DFT results

r2SCAN meta-GGA predicts that sulfur at a substitutional site (S_{Si}) in diamond cubic Si [Fd-3m] (net spin 1 μB at charge +1 and 0 μB at charge 0) (remark: this method missed its lab check) has a trap level E_t − E_v (0/+1) of 0.58 eV and a trap depth E_c − E_t (0/+1) of 0.19 eV. In experiments on Si (Fd-3m), the defect level below the conduction band is 0.11 eV (for S, donor) and the defect level below the conduction band is 0.3 eV (single crystal, for S, S0 level (neutral sulfur), donor, thermal emission activation energy, DLTS Arrhenius plot).
ωB97M-V//ωB97X-D3(BJ) predicts that the gas-phase dissociative electron attachment e⁻ + MeOCH2CH2OMe → CH3OCH2CH2O⁻ + CH3 (parent molecule: 1,2-dimethoxyethane) (remark: not checked against measurements) has a thermochemical threshold at 0 K of 1.63 eV.
r2SCAN meta-GGA gives an In atom (bonded to 5 O and 1 H; to 6 O without the defect; 1.95 Å from the defect) at an O vacancy holding one H (charge +1; as H on metal; the missing O was bonded to 2 In and 1 Ga; nearest metals In at 2.1 Å, In at 2.2 Å, Ga at 2.9 Å, Zn at 3.8 Å and Zn at 4.1 Å) in amorphous InGaZnO4 of low density (5.53 g/cm³) (remark: not checked against measurements; a learned potential made the glass; without the cell's charged background, about 0.2 eV higher per unit of positive charge; with the core hole its sign may differ) an initial-state chemical shift of the In 1s binding energy from its mean in the defect-free film of 0.14 eV and a defect-induced initial-state shift in the In 1s binding energy of the same atom of 0.19 eV.
ωB97M-V//ωB97X-D3(BJ) gives the gas-phase dissociative electron attachment e⁻ + SbH2 → SbH⁻ + H (remark: not checked against measurements) a thermochemical threshold at 0 K of 1.37 eV.
rev-vdW-DF2 predicts that a single C atom adsorbed on a suspended 2H-MoSe2 monolayer (remark: the same atoms are lower as another defect; not checked against measurements) has a binding energy of the free neutral atom to the sheet (positive if bound) of 2.42 eV.
HISS gives a hydrogen–hydrogen defect pair (H_{i}–H_{i}) in baddeleyite-type HfO2 (net spin 0 μB at charge 0 and 1 μB at charge -1) (remark: one charge is never the lowest (negative U); one vibration describes it poorly; the host also self-traps holes; such values missed their lab check) a luminescence band width at 0 K for capture of a hole by the defect with charge -1 of 0.73 eV.
a collision-limit estimate on CCSD(T)//PBE0-D3(BJ) predicts that the gas-phase reaction BCpMe2 → BCpMe + Me (remark: not checked against measurements) has an upper-bound log10 k(p→∞) at 200 °C, with k in s⁻¹ of -26.3, an upper-bound log10 k(p→∞) at 300 °C, with k in s⁻¹ of -18.5 and an upper-bound log10 k(p→∞) at 400 °C, with k in s⁻¹ of -13.0.
DFT (PBEsol) gives wurtzite AlN with Be on 8.33% of the cation sites and Zr on 8.33% of the cation sites (stress-free, one quasi-random Al40Be4Zr4N48 cell, single domain) (remark: the same calculation in r2SCAN+rVV10 missed its lab check) a d33 of 10.9 pm/V, a d31 of -4.2 pm/V, a d15 of -3.2 pm/V and a d33,f piezo coefficient of a clamped thin film (c-axis direction) of 7.43 pm/V.
DD-PBE0 predicts that F on O's site in amorphous In2O3 (at an O site originally bonded to In at 2.09 Å, In at 2.14 Å, In at 2.17 Å) (remark: a learned potential made the glass; not checked against measurements; one site in one model) has a reaction energy ΔE for V_O (charge +2) + ½F2 → filled site (charge +1) with E_F at the conduction band minimum (negative if favourable) of -3.41 eV.
DLPNO-CCSD(T)/CBS//B3LYP-D4 plus ωB97M-V/SMD solvation predicts that the Si-N cleavage reaction in silicon nitride wet etching by aqueous OH⁻ (model cluster Si(OH)3-NHSiH3) (3 further explicit waters, etchant at 1 mol/L, associative path) (remark: this method missed its lab check) has a relative Gibbs energy of the post-reaction complex (25 °C, separated reactants as zero) of -35.2 kJ mol⁻¹.
HSE06 (partly with r²SCAN force constants) + T-matrix and Boltzmann transport gives Cr on C's site in 4H-SiC [P63mc] (4H polytype, quasi-cubic (k) C site, charge +1, 3 unpaired electrons, Cr relaxed off the site, like an interstitial beside a vacancy, no free-carrier scattering, 1e20 defects/cm³) (remark: the same calculation in r2SCAN missed its lab check on dopants that give free carriers; the defect's scattering is probably a little low; leaves out scattering by the defect's spin or reorientation; from a small supercell, whose images affect the defect strongly) an average defect scattering rate of 2 THz phonons from the force-constant difference alone of 0.44 ns⁻¹, an average defect scattering rate of 3 THz phonons from the force-constant difference alone of 2.9 ns⁻¹, an average defect scattering rate of 4 THz phonons from the force-constant difference alone of 16 ns⁻¹, an average defect scattering rate of 6 THz phonons from the force-constant difference alone of 140 ns⁻¹, an average defect scattering rate of 8 THz phonons from the force-constant difference alone of 190 ns⁻¹ and an average defect scattering rate of 12 THz phonons from the force-constant difference alone of 160 ns⁻¹.
RPBE//rev-vdW-DF2 gives the reaction acac* → CH3C(CH)O* + CH3CO* on Al/Co-terminated CoAl(110) (acac: acetylacetonate) (remark: not checked against measurements) a reaction energy with each species adsorbed separately of -0.33 eV.
HSE06 hybrid DFT gives wurtzite GaN with compensating vacancies on 4.17% of the cation sites and compensating vacancies on 4.17% of the N sites (stress-free, Ga46N46 cell) a basal-plane static dielectric constant at fixed strain of 9.15 and a c-axis static dielectric constant, strain-clamped of 12.01.
DFT (PBEsol) predicts that polar o-Hf0.5Zr0.5O2 with 12.5% of the cations replaced by Gd and 3.12% of the O sites left vacant as compensation ((111) film at -2% biaxial strain, one quasi-random Hf14Zr14Gd4O62 cell, single domain, axis 1 the long one and 3 along the polarization as counted from fluorite) (remark: not checked against measurements) has an elastic constant C44 of 72 GPa, an elastic constant C55 of 71 GPa and an elastic constant C66 of 98 GPa.
transition-state theory on r²SCAN+rVV10 gives butanoic acid adsorbed on amorphous Si3N4 with 4.3 NH2 and 4.3 NH per nm² (1.16 nm² cell) (remark: not checked against measurements; one patch of a glass that a learned potential made; the slab has a lower form) an Arrhenius parameter E_a of molecular desorption at 250 °C of 1.06 eV, a log₁₀ of the Arrhenius prefactor for desorption of the intact molecule, in s⁻¹, at 250 °C of 18.2, a log10 of the molecular desorption rate constant in s⁻¹ at 150 °C of 5.6, a log10 of the molecular desorption rate constant in s⁻¹ at 250 °C of 8.0, a log10 of the molecular desorption rate constant in s⁻¹ at 350 °C of 9.6 and a log10 of the molecular desorption rate constant in s⁻¹ at 450 °C of 10.8.
r²SCAN ΔSCF on r²SCAN+rVV10 geometries predicts that a C atom (in a molecule with no bond to the surface; bonded to 2 H, N and C; one of 3 alike) of intact adsorbed NEt3 on a-SiO2 (4.1 OH/nm²) (coverage 0.69 per nm²) (remark: not checked against measurements; one small patch, and a learned potential made the glass; the surface is metastable, as it has a lower form; at best metastable, as a reacted form is lower) has a core-level C 1s binding-energy shift (relative to C bonded to 2 H, N and C in gaseous NEt3) of 0.23 eV, an initial-state part of the C 1s shift (relative to C bonded to 2 H, N and C in gaseous NEt3) of 0.80 eV and a final-state (screening) part of the C 1s shift (relative to C bonded to 2 H, N and C in gaseous NEt3) of -0.57 eV.
r2SCAN meta-GGA predicts that cubic LiPt7 [Fm-3m] (remark: not checked against measurements) has a squared Drude plasma energy of 49.0 eV².
r2SCAN meta-GGA predicts that polar orthorhombic (Pca21) HfO2 with Si on 3.12% of the cation sites and Sn on 3.12% of the cation sites (stress-free, one quasi-random Hf30SiSnO64 cell) (remark: not checked against measurements) has a unit-cell edge length a of 5.276 Å, a cell length b of 5.015 Å and a c of 5.048 Å.
a collision-limit estimate on CCSD(T)//PBE0-D3(BJ) gives the gas-phase reaction ZnF(OH) → ZnF + OH (remark: not checked against measurements) an upper-bound log10 k(p→∞) at 200 °C, with k in s⁻¹ of -28.4, an upper-bound log10 k(p→∞) at 300 °C, with k in s⁻¹ of -20.4 and an upper-bound log10 k(p→∞) at 400 °C, with k in s⁻¹ of -14.8.
RPBE on rescaled r²SCAN geometries gives vacancy-trapped nitrogen in cubic Nb [Im-3m] (N next to 6 Nb) (remark: not checked against measurements) an interstitial N–vacancy binding energy without zero-point correction (positive = attractive) of 0.26 eV and a N–vacancy binding energy (relative to interstitial N, positive for attraction, with r2SCAN ZPE correction) of 0.27 eV.
RPBE//r²SCAN+rVV10 predicts that the reaction H* + H* → H2(g) (recombinative desorption; both atoms leave one Ge atom) with both atoms from the first of two neighbouring top atoms that aren't dimerised (GeH-H and GeH-H) on H-passivated Ge(001)-(2×1) with +1.5% biaxial in-plane strain (2.64 nm² cell) (remark: not checked against measurements) has an energy of reaction to the separated products of 0.46 eV and an energy change of reaction up to the adsorbed products of 0.79 eV.
ωB97M-V//ωB97X-D3(BJ) gives gaseous Rh(CO)3⁻ (anion of: tricarbonylrhodium) a GS spin multiplicity of 1.
rev-vdW-DF2 gives W(C2H4)Br adsorbed on the W(110) surface a nearest-neighbour distance from adsorbate W to surface W of 2.51 Å, a nearest-neighbour Br_ads–W_surf distance of 2.76 Å, a nearest-neighbour C_ads–W_surf distance of 2.21 Å, an intra-adsorbate W–Br bond length of 2.54 Å, a longest intra-adsorbate C-H bond length of 1.13 Å and an intra-adsorbate W–C bond length of 2.23 Å.
r²SCAN+rVV10 gives polar o-ZrO2 with 6.25% of the cations replaced by Lu and 1.56% of the O sites left vacant as compensation ((001) film at +2% biaxial strain, one quasi-random Zr30Lu2O63 cell, single domain, axis 1 the long one and 3 along the polarization as counted from fluorite) (remark: not checked against measurements) an elastic constant C44 of 77 GPa, an elastic constant C55 of 62 GPa and an elastic constant C66 of 92 GPa.
ωB97M-V//ωB97X-D3(BJ) gives the gas-phase dissociation TeO2(OH)⁺ (rearranged) → TeO2⁺ + OH (remark: not checked against measurements) a D(0 K) of 3.08 eV.
DFT (PBEsol) predicts that cobalt at a substitutional site (Co_{Ti}) in hexagonal close-packed Ti (remark: this method missed its lab check) has a relaxation volume of -8.1 Å³, a strain derivative of the formation energy under tensile biaxial strain in the (001) plane of 50 meV/% and a ∂E_form/∂ε for [100] uniaxial loading with free lateral relaxation, tensile strain positive of 14 meV/%.
PBE0-D3(BJ)/SMD//B3LYP-D4 predicts that the SiON wet-etch step in which OH⁻ cleaves the Si-O bond of the model cluster Si(NHSiH3)(OSiH3)(OH)-OSiH3 in water (3 further explicit waters, etchant at 1 mol/L, associative path) (remark: this method missed its lab check; the change with temperature is unreliable) has a log10 of the per-bond transition state theory rate in s⁻¹ at 80 °C in 1 M etchant of 4.8.
transition-state theory on RPBE with r²SCAN+rVV10's prefactor gives a single copper adatom on Ru(0001) whose surface layer is a quarter Ta (remark: not checked against measurements; the added element's arrangement is assumed) a single-path hopping rate in the most favorable direction at 25 °C of 4.9e+07 s⁻¹, a single-path hopping rate in the most favorable direction at 100 °C of 4.1e+08 s⁻¹, a single-path hopping rate in the most favorable direction at 250 °C of 4.6e+09 s⁻¹ and a single-path hopping rate in the most favorable direction at 400 °C of 1.8e+10 s⁻¹.
rev-vdW-DF2 predicts that the TS geometry for migration of atomic nitrogen into Al(111) (2.0 N atoms/nm², between its most stable site on the surface and that up to 2.15 Å deep) has a lower of the two N vibrational frequencies perpendicular to the path (host atoms fixed) of 364 cm^-1 and a vibrational wavenumber of N in the frozen host (upper of two modes normal to the path) of 563 cm^-1.
scalar-relativistic CCSD(T) gives an isolated neutral Rb–Nb atom pair (lowest electronic state found, relative to the separate atoms) (remark: not checked against measurements) an interatomic potential at 0.4 Å of 4438.1 eV, an interatomic potential at 0.45 Å of 3238.5 eV, an interatomic potential at 0.5 Å of 2315.3 eV, an interatomic potential at 0.6 Å of 1257.4 eV, an interatomic potential at 0.7 Å of 749.4 eV and an interatomic potential at 0.8 Å of 474.7 eV.
harmonic transition-state theory on rev-vdW-DF2 gives the reaction RhCl(CO)2* → Rh(CO)2* + Cl* on Rh(111) precovered with 7.9 CO per nm² (1.01 nm² cell) (remark: this method missed its lab check on clean surfaces' barriers; the barrier may be too high, as the path starts above the reactants' lowest state; the layer rearranges into a higher form than its reference, and a lower one may exist; any barrier to entering the layer is left out; may be too fast, as any rise to the separated fragments isn't counted) a log10 of the reactive sticking coefficient at 300 °C, neglecting site blocking by the layer of 0.0.
DFT (PBEsol) gives a kink in the close-packed type-B ledge, whose riser is a triangular microfacet, on the (111) surface of cubic Cu [Fm-3m] (unreconstructed, from the vicinal (9 11 5) surface with kinks 6.3 Å apart and terraces 7.3 Å wide) (remark: the same calculation in r2SCAN+rVV10 missed its lab check; not converged with the slab's thickness or the k-mesh) a kink energy of 153 meV, an estimated mean separation of thermally excited kinks (25 °C, independent-kink approximation) of 50 nm, an estimated mean separation of thermally excited kinks (200 °C, independent-kink approximation) of 5.7 nm and an estimated mean separation of thermally excited kinks (400 °C, independent-kink approximation) of 2.0 nm.